Computed values

Calculations on NiPdSe2 [Pnnm] with GGA-PBEsol yield a heat of formation of -0.27 eV per atom.

Calculations on CN3NbTi3 [Amm2] with WC (remark: doubtful: it includes the strain energy of another functional's geometry) yield a heat of formation of -1.75 eV per atom.

Calculations on C2InSiTi4 [P-6m2] with HSE yield a bulk modulus of 161 GPa.

Calculations on Au2Ga [Fm-3m] with HSE yield a DOS near E_F (about ±0.2 eV) of 0.307 states/eV per atom and an average v_F of 14.59 10⁵ m/s.